Computed values

| Compound | Symmetry | System | Method | Result |
|---|---|---|---|---|
| copper dialuminide | I4/mcm, #140 | magnesium atoms randomly occupying aluminum lattice sites, concentration 4% on the aluminum sublattice, 2.9 per 100 sites overall | GGA-PBEsol | typical distance from Mg to the nearest Mg 4.91 Å; typical distance from Mg to the nearest Cu 2.62 Å; typical distance from Mg to the nearest Al 2.85 Å; typical distance from Cu to the nearest Cu 2.40 Å; typical distance from Cu to the nearest Al 2.54 Å; typical distance from Al to the nearest Al 2.71 Å |
| rhodium | Fm-3m, #225 | magnesium atoms randomly occupying rhodium lattice sites, concentration of 2.9 per 100 host sites | GGA-PBEsol | typical distance from Mg to the nearest Mg 4.17 Å; typical distance from Mg to the nearest Rh 2.66 Å; typical distance from Rh to the nearest Rh 2.65 Å |